* gas-phase abstraction Cu(P(CH3)3)(acac) + OH → Cu(CH3C(O)CHC(CH2)O)(P(CH3)3) + H2O, acac: acetylacetonate: PBE0-D3(BJ)//ωB97X-D3(BJ) (remark: the same calculation in ωB97M-V missed its lab check on activation energies) enthalpy of activation at 298 K (doublet pathway, from separated reactants) -24.3 kJ mol⁻¹